DFT results

the product complex of the gas-phase protolysis Al(CH3CH(CH3)O)(CH3)2 + HCl → Al(CH3)2Cl + CH3CH(CH3)OH (singlet) was studied in PW6B95-D3(BJ)//ωB97X-D3(BJ) (remark: not checked against measurements), where its enthalpy minus the summed enthalpies of the isolated reactants, all at 298 K equals -130.2 kJ/mol. the reactant-side complex (gas-phase insertion, GaF3 + SiF2 → Ga(SiF3)F2) (total electron spin 0) was studied in PBE0-D3(BJ)//ωB97X-D3(BJ) (remark: not checked against measurements), where its enthalpy minus the summed enthalpies of the isolated reactants, all at 298 K equals -95.9 kJ/mol. Within ωB97M-V//ωB97X-D3(BJ), a ligand-exchange intermediate for MoO2I2(g) + AlCl3(g) → MoO2ClI(g) + AlCl2I(g) (singlet, both breaking and forming bonds present) (remark: not checked against measurements) is found to have an enthalpy minus the summed enthalpies of the isolated reactants, all at 298 K of -42.0 kJ/mol. Within r²SCAN-D4//ωB97X-D3(BJ), the product complex of the gas-phase protolysis Ir(C2H4)2Cp + N2H4 → Ir(NH2NH)(C2H4)2 + CpH (total electron spin 0) (remark: not checked against measurements) is found to have an enthalpy minus the summed enthalpies of the isolated reactants, all at 298 K of 27.8 kJ/mol. Within PBE0-D3(BJ)//ωB97X-D3(BJ), the reactant complex of the gas-phase reaction Hf(CH3O)3Cp + Si(OH)(NH2)3 → Hf(OSi(NH2)3)(CH3O)2Cp + CH3OH (singlet; second reactant: a molecular model of a silanol on nitride; surface modeled: silicon nitride) (remark: not checked against measurements) is found to have an enthalpy minus the summed enthalpies of the isolated reactants, all at 298 K of -54.8 kJ/mol. the reactant complex of the gas-phase abstraction MoCl4 + SiH3 → MoCl3 + SiH3Cl (quartet) was studied in ωB97M-V//ωB97X-D3(BJ) (remark: not checked against measurements), where its enthalpy minus the summed enthalpies of the isolated reactants, all at 298 K equals -58.8 kJ/mol. the product adduct of the vapor-phase abstraction step MoO2Br2 + CH3 → MoO2Br + CH3Br (total electron spin 1/2) was studied in PBE0-D3(BJ)//ωB97X-D3(BJ) (remark: not checked against measurements), where its enthalpy minus the summed enthalpies of the isolated reactants, all at 298 K equals -14.8 kJ/mol. the reactant complex of the gas-phase ligand exchange Cu(acac)2 + AlH3 → CuH(acac) + AlH2(acac) (doublet; acac: acetylacetonate) was studied in ωB97M-V//ωB97X-D3(BJ) (remark: not checked against measurements), where its enthalpy minus the summed enthalpies of the isolated reactants, all at 298 K equals -108.5 kJ/mol. Within PW6B95-D3(BJ)//ωB97X-D3(BJ), the prereaction complex for the ligand exchange InCl3(g) + SiH3N(CH3)2(g) → In(N(CH3)2)Cl2(g) + SiH3Cl(g) (total electron spin 0) (remark: not checked against measurements) is found to have an enthalpy minus the summed enthalpies of the isolated reactants, all at 298 K of -114.1 kJ/mol. Within ωB97M-V//ωB97X-D3(BJ), the reactant complex of the gas-phase abstraction Ir(acac)(CO)2 + OH → Ir(CH3C(O)CHC(CH2)O)(CO)2 + H2O (doublet; acac: acetylacetonate) (remark: not checked against measurements) is found to have an enthalpy minus the summed enthalpies of the isolated reactants, all at 298 K of -103.7 kJ/mol. the gas-phase RuOF4···AlCl3 adduct formed prior to ligand exchange to RuOClF3 and AlCl2F (total electron spin 0) was studied in r²SCAN-D4//ωB97X-D3(BJ) (remark: not checked against measurements), where its enthalpy minus the summed enthalpies of the isolated reactants, all at 298 K equals -78.1 kJ/mol. a ligand-exchange intermediate for BCl3(g) + AlH(CH3)2(g) → BHCl2(g) + Al(CH3)2Cl(g) (singlet, both breaking and forming bonds present) was studied in ωB97M-V//ωB97X-D3(BJ) (remark: not checked against measurements), where its enthalpy minus the summed enthalpies of the isolated reactants, all at 298 K equals -113.2 kJ/mol. the gas-phase InF3···Si2H6 adduct formed prior to ligand exchange to InHF2 and SiH3SiH2F (total electron spin 0) was studied in r²SCAN-D4//ωB97X-D3(BJ) (remark: not checked against measurements), where its enthalpy minus the summed enthalpies of the isolated reactants, all at 298 K equals -42.3 kJ/mol. the reactant complex of the gas-phase ligand exchange Ir(acac)(cod) + AlH3 → IrH(cod) + AlH2(acac) (singlet; acac: acetylacetonate, cod: 1,5-cyclooctadiene) was studied in r²SCAN-D4//ωB97X-D3(BJ) (remark: not checked against measurements), where its enthalpy minus the summed enthalpies of the isolated reactants, all at 298 K equals -79.8 kJ/mol. Within ωB97M-V//ωB97X-D3(BJ), a ligand-exchange intermediate for Hf(CH3O)4(g) + BH3(g) → HfH(CH3O)3(g) + BH2OCH3(g) (singlet, both breaking and forming bonds present) (remark: not checked against measurements) is found to have an enthalpy minus the summed enthalpies of the isolated reactants, all at 298 K of -131.5 kJ/mol. the reactant complex of the gas-phase oxygen transfer MoOCl3 + CO → MoCl3 + CO2 (total electron spin 1/2) was studied in PW6B95-D3(BJ)//ωB97X-D3(BJ) (remark: not checked against measurements), where its enthalpy minus the summed enthalpies of the isolated reactants, all at 298 K equals -45.3 kJ/mol. Within ωB97M-V//ωB97X-D3(BJ), the gas-phase IrH(CO)4···AlCl3 adduct formed prior to ligand exchange to IrCl(CO)4 and AlHCl2 (total electron spin 0) (remark: not checked against measurements) is found to have an enthalpy minus the summed enthalpies of the isolated reactants, all at 298 K of -77.6 kJ/mol. the reactant-side complex (gas-phase insertion, WOCl4 + SiH2 → WO(SiH2Cl)Cl3) (total electron spin 0) was studied in PW6B95-D3(BJ)//ωB97X-D3(BJ) (remark: not checked against measurements), where its enthalpy minus the summed enthalpies of the isolated reactants, all at 298 K equals -98.2 kJ/mol. Within ωB97M-V//ωB97X-D3(BJ), the WH(O)2Cl···SiH3SiH2Cl product complex formed by gas-phase ligand exchange between WO2Cl2 and Si2H6 (total electron spin 0) (remark: not checked against measurements) is found to have an enthalpy minus the summed enthalpies of the isolated reactants, all at 298 K of 13.6 kJ/mol. Within PW6B95-D3(BJ)//ωB97X-D3(BJ), the product adduct of the vapor-phase abstraction step WCl5 + CH3 → WCl4 + CH3Cl (triplet spin state) (remark: not checked against measurements; strong spin-orbit coupling is left out) is found to have an enthalpy minus the summed enthalpies of the isolated reactants, all at 298 K of -133.0 kJ/mol. Within PBE0-D3(BJ)//ωB97X-D3(BJ), the reactant complex of the gas-phase insertion Si(CH3)3(N(CH3)2) + SiF2 → CH3N(CH3)Si(CH3)2SiF2CH3 (singlet) (remark: not checked against measurements) is found to have an enthalpy minus the summed enthalpies of the isolated reactants, all at 298 K of -85.6 kJ/mol. the reactant complex of the gas-phase silylation MoBr4 + SiH4 → Mo(SiH3)Br3 + HBr (triplet) was studied in ωB97M-V//ωB97X-D3(BJ) (remark: not checked against measurements), where its enthalpy minus the summed enthalpies of the isolated reactants, all at 298 K equals -5.7 kJ/mol. Within ωB97M-V//ωB97X-D3(BJ), the reactant complex of the gas-phase ligand exchange WH2Cp2 + AlCl3 → WHCp2Cl + AlHCl2 (total electron spin 0) (remark: not checked against measurements) is found to have an enthalpy minus the summed enthalpies of the isolated reactants, all at 298 K of -153.7 kJ/mol. the precursor complex for gas-phase formation of WO(NH2)(OH)Cl2 by addition of WO2Cl2 and NH3 (total electron spin 0) was studied in PW6B95-D3(BJ)//ωB97X-D3(BJ) (remark: not checked against measurements), where its enthalpy minus the summed enthalpies of the isolated reactants, all at 298 K equals -77.0 kJ/mol.